Crystal	Space group	Theory	CIELAB lightness L*	Redness (a*)	CIE 1976 b* coordinate	CIE 1976 a,b chroma
Ni4Ta5As4	I4/m	r2SCAN meta-GGA	77	0.00	2	2
Pd2Au3Bi2	P-1	r2SCAN meta-GGA	82	0.00	3	3
Ca4MgB3N6	Im-3m	r2SCAN meta-GGA	33	-6	-11	12
GaZnAg2	Imm2	r2SCAN meta-GGA	89	-2	1	2
Ga3Zn4AuCa2	P-4m2	r2SCAN meta-GGA	81	-1	6	6
BeTh2C2	I4/mmm	r2SCAN meta-GGA	68	6	6	9
Cu9Mg3Y2	C222	r2SCAN meta-GGA	83	6	9	11
In4AgPt3Sr2	P-4m2	r2SCAN meta-GGA	84	-5	9	10
PbAgHo	P63mc	r2SCAN meta-GGA	79	0.00	5	5
AlCu2La2	C2/c	r2SCAN meta-GGA	83	-2	6	6
CuRh2Ti3	Cmmm	r2SCAN meta-GGA	70	6	-1	6
AgPt8Ca3	R3m	r2SCAN meta-GGA	81	2	5	5
ordered Ta2.5Nb0.5W2	P4/mmm	r2SCAN meta-GGA	76	3	1	3
BaInGa2Ge	Imm2	r2SCAN meta-GGA	81	1	-3	3
La5IrS4	I4/m	r2SCAN+rVV10	52	11	-15	19
Ru2Sr2BP2	C2/m	r2SCAN meta-GGA	67	2	-4	4